otherwise H-passivated (110) surface of Si, band of the bend of SiH bonded to three Si (the higher in wavenumber of 2 such; one mode per cell) at the reacting site after the step Si2H6(g) → SiH3* + SiH3* (at two bonded surface atoms (bare Si and bare Ge)), cell area 1.3 nm²
functional: DFT-PBEsol
remark: the product may have lower forms
harmonic wavenumber: 608 cm-1